Simulation summary

gallium monotelluride, sheet
functional: PBE
E_vac − E_CBM: 3.87 eV

HfSi₅N₈ (space group No. 82)
functional: GFN1-xTB (tight binding)
bulk modulus: 189 GPa

TiSnSe4, sheet
functional: PBE
workfunction: 5.81 eV

NiCuAl (space group No. 44)
functional: PBE
theoretical band gap: 0.00 eV